Simulation summary

According to rev-vdW-DF2//r2SCAN+rVV10, the reaction OH* + benzotriazole → C6H4N3* + H2O on methylated amorphous SiO2 (a model of SiOCH), with 2.8 Si-CH3 and 1.4 OH per nm² (1.45 nm² cell) (remark: not checked against measurements; one patch of a glass that a learned potential made; the slab may have a lower form) has a reaction energy before product desorption, relative to the separated reactants of 0.06 eV, a net reaction energy with reactants and products at infinite separation of 0.31 eV and a reaction energy for desorption of the gaseous product of 0.25 eV.
At the HSE06-D3(BJ)//r2SCAN+rVV10 level, the etch step (*Ge)2(*SiH)GeH + H(g) → (*Ge)(*SiH)GeH2 + *Ge• (H• breaking the Ge-Ge back bond) on Si0.5Ge0.5(100)-(2×1) with one H per dimer atom (cell area 1.22 nm²) (remark: not checked against measurements; one random arrangement of the alloy) shows an E(product) − E(separated reactants) of -0.98 eV.
At the r2SCAN+rVV10 level, the reaction Hf(NMe2)4 → Hf(NMe2)3* + NMe2* (Hf(NMe2)4 = tetrakis(dimethylamido)hafnium) at a full inhibitor layer of ethanol (bound by EtOH → C2H5O* + ½ H2; 5.4 per nm²), less one molecule per cell, on clean Co(0001) surface (supercell area of 1.47 nm²) (remark: not checked against measurements; the reference layer relaxed to a lower form) shows a reaction energy before product desorption, relative to the separated reactants of 1.12 eV.
At the r2SCAN+rVV10//rev-vdW-DF2 level, Ni(PF3)(a) → Ni(a) + PF3(a) on the (111) face of NiSi exposing both Ni and Si (remark: this method puts whole depositions too far uphill) shows a ΔE of reaction with adsorbates at infinite separation of 0.88 eV.
According to optB88-vdW//r2SCAN+rVV10, the reaction N-H* + Ti(NMe2)4 → N-Ti(NMe2)3* + HNMe2 (Ti(NMe2)4 = tetrakis(dimethylamido)titanium) at a full inhibitor layer of acetylacetone (enol) (bound by Hacac + NH2* → C5H7O2* + NH3; 3.4 per nm²), less one molecule per cell, on amorphous Si3N4 with 4.3 NH2 and 4.3 NH per nm² (1.16 nm² cell) (remark: not checked against measurements; its edge-sharing tetrahedra may be unusually reactive; one patch of a glass that a learned potential made; the slab has a lower form) has a reaction energy before product desorption, relative to the separated reactants of 1.39 eV and a net reaction energy with reactants and products at infinite separation of 0.41 eV.
At the r2SCAN+rVV10 level, the reaction Si-C + HBr → Si-Br + H-C of one molecule with one Si-C bond in a-SiCN:H with 39 at.% H (modeled as Si36N22C28H54) (single typical site: bond length 1.87 Å, Si under attack with 1 N and 3 C neighbors, departing C with 2 H and 2 Si neighbors and angles to the bond of 105°, 113° and 117°) (remark: this method missed its lab check on reaction energies; the glass is a bond-switching model) shows an energy of the product minus that of the free molecule plus the empty glass of 0.33 eV.
At the r2SCAN+rVV10//rev-vdW-DF2 level, the conversion of adsorbed MoO2Br2 and adsorbed SiI3 into adsorbed MoO2Br and adsorbed SiBrI3 on Si-terminated tetragonal MoSi2(112) (remark: this method puts whole depositions too far uphill; the surface itself rearranges) shows a ΔE of reaction with adsorbates at infinite separation of 0.44 eV.
At the rev-vdW-DF2 level, the H-transfer step from adsorbed CH3C(CH2)CH3 to the Mo(321) surface, CH3C(CH2)CH3* → CH3C(CH2)CH2* + H* (remark: not checked against measurements) shows a ΔE of reaction with adsorbates at infinite separation of -0.91 eV.
According to r2SCAN+rVV10, the reaction Hf(NMe2)4 → C8H23HfN4* + H* (by C-H scission, on the surface's metal atoms; Hf(NMe2)4 = tetrakis(dimethylamido)hafnium) at a full inhibitor layer of bis(dimethylamino)dimethylsilane (bound by SiMe2(NMe2)2 → SiC4H12N* + C2H6N*; 1.1 per nm²), less one molecule per cell, on TiN (100), bare (supercell area of 1.78 nm²) (remark: not checked against measurements; no path to this product was searched) has a reaction energy before product desorption, relative to the separated reactants of -2.47 eV.
At the optB88-vdW//r2SCAN+rVV10 level, the reaction HfCp(NMe2)3 → C11H22HfN3* + H* (by C-H scission; HfCp(NMe2)3 = (cyclopentadienyl)tris(dimethylamido)hafnium) at a full inhibitor layer of aniline (bound by aniline → C6H6N* + ½ H2; 5.4 per nm²), less one molecule per cell, on bare Cu(111) (1.48 nm² cell) (remark: not checked against measurements; a product has no bond to the surface, and might desorb) shows a reaction energy before product desorption, relative to the separated reactants of -0.04 eV.
At the r2SCAN+rVV10//rev-vdW-DF2 level, the elementary step W(OH)F4* + * → WOF4* + H* on tetragonal WSi2(112) with Si termination (remark: this method puts whole depositions too far uphill) shows a ΔE of reaction with adsorbates at infinite separation of 0.53 eV.
At the RPBE//rev-vdW-DF2 level, the reaction CH3CH(CH3)NCCH3* → CH3CH(CH3)NCCH2* + H* on Al/Ni-terminated NiAl(110) (remark: not checked against measurements) shows a ΔE of reaction with adsorbates at infinite separation of 0.65 eV.
At the RPBE//rev-vdW-DF2 level, the surface reaction RhCl(CO)_ads → RhCl_ads + CO_ads on Rh(111) with a N precoverage of 6.0 × 10¹⁴ atoms/cm² (A = 1.01 nm²) (remark: this method puts whole depositions too far uphill; the layer has a lower arrangement that the search missed) shows a ΔE of reaction with adsorbates at infinite separation of 0.13 eV.
At the r2SCAN+rVV10//rev-vdW-DF2 level, the reaction Hacac* → acac* + H* on Al/Rh-terminated RhAl(110) (Hacac: acetylacetone (enol), acac: acetylacetonate) (remark: not checked against measurements) shows a ΔE of reaction with adsorbates at infinite separation of -0.67 eV.
According to r2SCAN+rVV10//rev-vdW-DF2, N loss from adsorbed MoN(CO)3 to give Mo(CO)3* and N* on β-Mo2N(001) with Mo/N termination (remark: this method puts whole depositions too far uphill) has a ΔE of reaction with adsorbates at infinite separation of -0.24 eV.
According to r2SCAN+rVV10//rev-vdW-DF2, the reaction Ti(CH3)(Cp)* → Ti(CH3)* + (Cp)* on Si-terminated C54-TiSi2(111) (remark: this method puts whole depositions too far uphill; the surface itself rearranges) has a ΔE of reaction with adsorbates at infinite separation of 0.71 eV.
According to ωB97M-V//r2SCAN+rVV10, the ligand transfer F* + BCl3 → Cl* + BFCl2, which hands Cl to a top Al atom (originally bonded to 6 F; already with 2 Cl in place of as many F) on α-AlF3(01-12) at its sixfold site (1.92 nm² cell) (remark: not checked against measurements; the product has a lower form) has a reaction energy ΔE = E(separated products) − E(separated reactants) of 2.16 eV and a desorption energy of the gaseous reaction product of 0.63 eV.
At the rev-vdW-DF2 level, the decomposition of adsorbed cyclo[CH2CH2CH2CHCHCH] to adsorbed 1,3-cyclohexadiene and adsorbed H on Ru(10-15) (chd: 1,3-cyclohexadiene) (remark: not checked against measurements) shows a ΔE of reaction with adsorbates at infinite separation of -0.47 eV.
At the optB88-vdW//rev-vdW-DF2 level, the breakup of surface-bound CHOH into an adsorbed COH fragment and one hydrogen adatom on the scandium/silicon-terminated (010) face of ScSi (c the shortest axis, b the longest) (remark: not checked against measurements; the program warned about an electronic state) shows a ΔE of reaction with adsorbates at infinite separation of 0.02 eV.
At the optB88-vdW//rev-vdW-DF2 level, the dissociation of adsorbed SiI into adsorbed I and Si on the Si-terminated IrSi(011) surface (lattice parameters b < a < c) (remark: not checked against measurements; an adsorbate has partly split) shows a ΔE of reaction with adsorbates at infinite separation of -0.14 eV.
According to rev-vdW-DF2, the H2(a) → 2 H(a) step on a RuAl(100) slab with Al termination (remark: not checked against measurements) has a ΔE of reaction with adsorbates at infinite separation of -0.34 eV.
At the optB88-vdW//r2SCAN+rVV10 level, the reaction Ru(tmm)(CO)3 → C7H5O3Ru* + H* (by C-H scission; Ru(tmm)(CO)3 = tricarbonyl(trimethylenemethane)ruthenium) on clean Pt(111) surface (supercell area of 1.07 nm²) (remark: not checked against measurements; its electronic state is in doubt) shows a reaction energy before product desorption, relative to the separated reactants of -2.78 eV.
At the optB88-vdW//rev-vdW-DF2 level, Al(CH3)I2(ads) → AlI2(ads) + CH3(ads) on Al3Ta(110) with Al termination (remark: this method puts whole depositions too far uphill) shows a ΔE of reaction with adsorbates at infinite separation of 0.47 eV.
At the rev-vdW-DF2 level, the reaction CH3NH2* → CH3NH* + H* on Si-terminated NiSi2(111) (remark: not checked against measurements) shows a ΔE of reaction with adsorbates at infinite separation of -0.19 eV.
According to HSE06-D3(BJ)//r2SCAN+rVV10, the reaction Si-H* + Hf(MeCp)2Me2 → Si-Me* + HfH(MeCp)2Me (Hf(MeCp)2Me2 = dimethylbis(methylcyclopentadienyl)hafnium) on 2×1-reconstructed Si(100) with both atoms of each dimer terminated by one H apiece (supercell area of 1.18 nm²) (remark: not checked against measurements) has a reaction energy before product desorption, relative to the separated reactants of -0.87 eV, a net reaction energy with reactants and products at infinite separation of -0.24 eV and a reaction energy for desorption of the gaseous product of 0.63 eV.
According to rev-vdW-DF2//r2SCAN+rVV10, the etch step *IrF4 + *F → IrF5(g) (the Ir is an adatom, and takes F from the terrace) on Ir(111) with 1.0 F/nm² on the terrace (cell area 1.02 nm²) (remark: not checked against measurements; other bonds change too) has a surface reaction energy before product desorption of 0.34 eV.
At the optB88-vdW//rev-vdW-DF2 level, the loss of one H atom from adsorbed C2H6 to the Co/Si-terminated CoSi(100) surface, leaving C2H5* and H* (remark: not checked against measurements) shows a ΔE of reaction with adsorbates at infinite separation of 0.25 eV.
At the ωB97M-V//r2SCAN+rVV10 level, the reaction [C4H10O3P]H* + HfCl4 → [C4H10O3P]HfCl3* + HCl at a full inhibitor layer of butylphosphonic acid (bound by BuPO3H2 + OH* → PC4H10O3* + H2O; 3.4 per nm²), less one molecule per cell, on OH-terminated amorphous TiO2 (4.1 OH nm⁻²) (supercell area of 1.46 nm²) (remark: not checked against measurements; one patch of a glass that a learned potential made; the reference layer relaxed to a lower form) shows a reaction energy before product desorption, relative to the separated reactants of -0.88 eV.
According to rev-vdW-DF2//r2SCAN+rVV10, the reaction Cl* + H* → HCl(g) (recombinative desorption) at neighbouring atoms of two dimers in one row (Ge-Cl and Sn-H) on Ge(001) 2×1 surface without co-adsorbates (surface supercell of 2.56 nm²) (remark: not checked against measurements) has a net reaction energy to the desorbed, separated products of 1.06 eV, a ΔE_rxn (adsorbed products, before desorption) of 0.77 eV and an energy cost of desorbing the gaseous product from the surface of 0.29 eV.
At the rev-vdW-DF2 level, Al(C2H5)2F* → Al(C2H5)F* + C2H5* on Al/Co-terminated CoAl(110) (remark: this method puts whole depositions too far uphill) shows a ΔE of reaction with adsorbates at infinite separation of -0.38 eV.
According to r2SCAN+rVV10, the reaction Ru(dmbd)(CO)3 → Ru(dmbd)(CO)2* + CO (Ru(dmbd)(CO)3 = tricarbonyl(2,3-dimethylbutadiene)ruthenium) on model of the native oxide film on cobalt, wurtzite CoO(0001) with bridging OH at a surface density of 5.7 nm⁻² (supercell area of 1.40 nm²) (remark: not checked against measurements) has a reaction energy before product desorption, relative to the separated reactants of -0.17 eV, a net reaction energy with reactants and products at infinite separation of -0.02 eV and a reaction energy for desorption of the gaseous product of 0.15 eV.
According to optB88-vdW//rev-vdW-DF2, dissociation of adsorbed SiCl3I into adsorbed SiCl3 and an adsorbed I atom on Si-terminated PtSi(011) (axes b < a < c) (remark: not checked against measurements) has a ΔE of reaction with adsorbates at infinite separation of -1.58 eV.